We ran N12 on a neutral Ir-on-Mg antisite (next to 1 Cu, 2 Ir, 5 La and 4 Mg) in Mg4La2IrCu (space group Amm2, no. 38) (24-atom supercell, elemental reference states) (remark: doubtful: it includes the strain energy of another functional's geometry) and found that its ΔEf is 0.31 eV.
When a neutral vacant In site (site 3 of 4) in In3As2Sb (space group Pmm2, no. 25) (24-atom supercell, elemental reference states) is calculated with hybrid DFT (HSE06) (remark: doubtful: it includes the strain energy of another functional's geometry), the ΔEf is 2.93 eV.
When a neutral Rb-on-K antisite in Rb2KAu3Bi2 (space group R-3m, no. 166) (32-atom supercell, elemental reference states) is calculated with r²SCAN+D4+SOC (remark: doubtful: it includes the strain energy of another functional's geometry), the ΔEf is -0.16 eV.
When a neutral Sn interstitial in HfSn3S7Se (space group R3m) (24-atom cell, from the pure elements) is calculated with MACE-MPA-0+D3(BJ) (machine-learned potential), the ΔEf is -0.16 eV.
We ran SevenNet-0 (machine-learned potential) on a neutral vacant Sc site (next to 4 Hf and 8 Zr) in ordered ScHf0.5Zr2Ti0.5 (space group P4/mmm, no. 123) (32-atom supercell, elemental reference states) and found that its ΔEf is 1.79 eV.
When neutral H in an interstitial position in Pd3AgCu2 (space group P4/mmm, no. 123) (24-atom supercell, elemental reference states) is calculated with rev-vdW-DF2 (remark: doubtful: it includes the strain energy of another functional's geometry), the ΔEf is 0.03 eV.
When a neutral vacant Ni site in half-Heusler NiMnSb (space group F-43m, no. 216) (24-atom supercell, elemental reference states) is calculated with DFT (PBEsol), the ΔEf is 1.26 eV.
When a neutral vacant Ga site (site 2 of 6) in Ga6PAs2Sb3 (space group P1, no. 1) (24-atom supercell, elemental reference states) is calculated with PET-OMAD-S (machine-learned potential), the ΔEf is 1.88 eV.
When the neutral vanadium self-interstitial in VW2TaS8 (space group P3m1, no. 156) (36-atom supercell, elemental reference states) is calculated with r²SCAN+D3(BJ) (remark: doubtful: the cell's symmetry or starting geometry may have kept it from a lower structure), the ΔEf is 1.62 eV.
When the neutral Tl self-interstitial in MgTlO6I (space group P312, no. 149) (27-atom supercell, elemental reference states) is calculated with DFT (r2SCAN), the ΔEf is 3.28 eV.
We ran optPBE-vdW on a neutral vacant Zn site in Sc3Zn2Ga (space group P-3m1, no. 164) (36-atom supercell, elemental reference states) (remark: doubtful: it includes the strain energy of another functional's geometry) and found that its ΔEf is 1.48 eV.
When a neutral N vacancy (next to 1 Ga and 3 In) in InGaAlN3 (space group P63mc) (48-atom cell, from the pure elements) is calculated with DFT (r2SCAN), the ΔEf is 1.72 eV.
We ran DFT (PBEsol) on a neutral vacant vanadium site (next to 4 C and 2 N) in Hf2V2C3N (space group Pmmm, no. 47) (32-atom supercell, elemental reference states) and found that its ΔEf is 3.85 eV.
When a neutral H interstitial in CuRhF6 (space group R-3) (32-atom cell, from the pure elements) is calculated with DFT (r2SCAN), the ΔEf is -1.06 eV.
We ran DFT (r2SCAN) on neutral Cu in an interstitial position in ordered InP0.875Sb0.125 (space group R3m, no. 160) (48-atom supercell, elemental reference states) (remark: doubtful) and found that its ΔEf is 1.71 eV.
We ran r²SCAN+SOC on a neutral Si vacancy (site 1 of 3) in Ca2RhPt3Si4 (space group P-4m2) (40-atom cell, from the pure elements) (remark: doubtful: it includes the strain energy of another functional's geometry) and found that its ΔEf is 1.27 eV.
We ran WC on a neutral vacant Pd site (site 2 of 4) in NbPd9Al2 (space group P4/mmm, no. 123) (48-atom supercell, elemental reference states) (remark: doubtful: it includes the strain energy of another functional's geometry) and found that its ΔEf is 1.92 eV.
We ran hybrid DFT (HSE06) on neutral Li in an interstitial position in ordered Mg0.5Zn1.5SiO4 (space group C2, no. 5) (28-atom supercell, elemental reference states) (remark: doubtful: it includes the strain energy of another functional's geometry) and found that its ΔEf is 1.71 eV.
We ran DFT (r2SCAN) on a neutral vacant Pt site (14-fold site) in Ti5Pt3 (space group P-4m2, no. 115) (supercell of 32 atoms, under platinum-rich conditions) and found that its ΔEf is 4.03 eV.
We ran hybrid DFT (HSE06) on a neutral vacant Al site in AlBNP (space group Pmc21, no. 26) (64-atom supercell, elemental reference states) (remark: doubtful: it includes the strain energy of another functional's geometry) and found that its ΔEf is 4.97 eV.
When a neutral N-on-P antisite (site 2 of 3) in In6NP3As2 (space group Cm, no. 8) (36-atom supercell, elemental reference states) is calculated with hybrid DFT (HSE06) (remark: doubtful: it includes the strain energy of another functional's geometry), the ΔEf is 1.78 eV.
We ran r²SCAN+SOC on a neutral vacant Au site (8-fold site) in MgAu6 (space group P4/mmm, no. 123) (supercell of 28 atoms, under magnesium-rich conditions) (remark: doubtful: it includes the strain energy of another functional's geometry) and found that its ΔEf is 0.69 eV.
We ran hybrid DFT (HSE06) on a neutral vacant Co site in RuCo2CuAl4 (space group R-3m, no. 166) (32-atom supercell, elemental reference states) (remark: doubtful: it includes the strain energy of another functional's geometry) and found that its ΔEf is 0.17 eV.
We ran BEEF-vdW on a neutral V-on-Mo antisite (site 2 of 3) in TaVMo6 (space group P4/mmm) (32-atom cell, from the pure elements) (remark: doubtful: it includes the strain energy of another functional's geometry) and found that its ΔEf is -0.13 eV.